| compound | space group | method | remark | hole mass (harmonic mean over directions) [m_e] |
|---|---|---|---|---|
| Mg₄ZnHgO₆ | No. 12 | r²SCAN+D3(BJ)-ATM | doubtful | 1.327 |
| YScInN₃ | No. 107 | HLE17 | - | 0.428 |
| InGa₄AsP₄ | No. 160 | r²SCAN | - | 0.239 |
| K2GeCl6 | I4/m | N12 | doubtful | 1.693 |
| AgIn₄AlSe₈ | No. 111 | r²SCAN | - | 1.033 |
| Fr₂LiTl₃Cl₆ | No. 38 | r²SCAN | - | 0.862 |
| Cu₂ZnSiS₃Te | No. 8 | r²SCAN | doubtful | 0.760 |
| YGe₂NbO₈ | No. 82 | r²SCAN | - | 1.634 |
| Cd2Zn3S3Se2 | Imm2 | TASK | - | 0.488 |
| ordered K₀.₅Na₁.₅Te | No. 115 | HSE06 | doubtful | 0.940 |
| BaSr₂SiO₅ | No. 69 | r²SCAN | doubtful | 1.098 |
| Li7AgO4 | P-43m | r²SCAN | - | 1.846 |
| Ag₃H₂F | No. 139 | MVS | doubtful | 0.488 |
| Pb₂CdS₂Se | No. 164 | r²SCAN | - | 0.487 |
| AlGaAsSb | No. 9 | TASK | - | 0.215 |
| AlGa₃P₂AsSb | No. 25 | HISS | doubtful | 0.299 |